First-principles data

* diamond cubic Si in Fd-3m, W on Si's site, charge 0, spin 1, about Td symmetry, nucleus: Si with 4 Si at 2.36 Å, 3.88 Å from the atom with the most spin, mean of 12 alike: HSE06 (remark: the isotropic part lacks core polarization) isotropic ²⁹Si hyperfine coupling a -17.2 MHz, axial ²⁹Si hyperfine coupling b (A∥ = a + 2b) -1.08 MHz
* TaC in #225, randomly distributed Ta vacancies, 5.8 per 100 lattice sites, or 12% of the Ta sites: r2SCAN on PBEsol geometries (remark: some light atoms bonded to each other) rough share of the projected density of states at the Fermi level (on Ta) 77 %, rough share of the projected density of states at the Fermi level (on C) 23 %